We ran r²SCAN on InPd2Ti (space group #123) and found that its average DOS within approximately ±0.2 eV of the Fermi level is 0.519 states/eV per atom, its mean magnitude of the group velocity on the Fermi surface is 3.725 10⁵ m/s, its direction-averaged Drude plasma frequency is 3.978 eV, its Drude plasma frequency for light polarized in the basal plane is 4.456 eV, its Drude plasma frequency for light polarized along c is 2.785 eV and its ρ_0λ averaged over transport directions is 16.93 10⁻¹⁶ Ω m².